PbFI on phosphorene by r²SCAN+rVV10 with HSE06 band edges (remark: this method failed a lab check: barrier for holes) → VBM of phosphorene relative to PbFI 1.59 eV
ZrSe3(001) [P21/m]/CoF2(100) [P42/mnm] stack by r²SCAN+rVV10 with HSE06 band edges → VBM of ZrSe3 relative to CoF2 2.22 eV, CBM of ZrSe3 relative to CoF2 -1.80 eV
Al(100) [Fm-3m]/CuInSe2(110) [I-42d] contact, lattice match 2 by r²SCAN+rVV10 with HSE06 band edges (remark: this method failed a lab check: a barrier's change between two metals on one substrate) → electron injection barrier -0.200 eV, hole injection barrier 0.941 eV [measured: Al on CuInSe2: Schottky barrier for holes 0.48 eV (ideality factor 5, C/V)]
AlSb0.8125P0.1875/Ga0.0625Al0.9375Sb heterojunction on a (001) InAs substrate by HSE06 + SOC → CBM of Ga0.0625Al0.9375Sb relative to AlSb0.8125P0.1875 0.210 eV, VBM of AlSb0.8125P0.1875 relative to Ga0.0625Al0.9375Sb -0.162 eV, calculated energy gap of AlSb0.8125P0.1875 1.34 eV, calculated energy gap of Ga0.0625Al0.9375Sb 1.39 eV
PtO2/WSe2 vdW heterojunction by r²SCAN+rVV10 with HSE06 band edges (remark: this method failed a lab check: barrier for holes) → VBM of WSe2 relative to PtO2 2.81 eV
Mo2N(001) [I41/amd] deposited on Ca(100) [Fm-3m] by r²SCAN+rVV10 → work of interfacial separation 1.83 J m⁻², shortest interatomic distance across the interface 2.41 Å, contact potential across the interface 0.795 eV
half-Heusler ScNiSb [F-43m, no. 216] by r²SCAN → modulus of rigidity (G) 74 GPa, Young's modulus (Y) 183 GPa
Hf3Al3C5(0001) [P63/mmc] deposited on Y2SiO5(20-1) [C2/c] by r²SCAN+rVV10 → shortest interatomic distance across the interface 1.77 Å, dipole-induced potential shift at the interface 0.266 eV